DFT results

Calculations on an O atom (neighbours Zn at 1.88 Å (which has 3 O), Zn at 1.92 Å (4 O), Zn at 1.98 Å (4 O); 3.53 Å from the defect) at an O vacancy holding one H (charge 0; as H on metal; the missing O was bonded to 1 In and 3 Zn; nearest metals Zn at 1.6 Å, In at 2.1 Å, Zn at 2.1 Å, Zn at 2.1 Å and Zn at 3.1 Å) in indium zinc oxide (amorphous, 1 In per 3 Zn) with HSE06 on r2SCAN geometries (remark: not checked against measurements; a learned potential made the glass; it may ionize in a larger cell; this form is never the stable one in HSE06) yield a ¹⁷O isotropic hfcc of -29.9 MHz, a ¹⁷O hyperfine principal value (smallest in magnitude) of -20.3 MHz, a ¹⁷O hyperfine coupling A_yy (intermediate-magnitude principal value) of -20.7 MHz and an oxygen-17 principal hyperfine parameter A of largest magnitude of -48.6 MHz.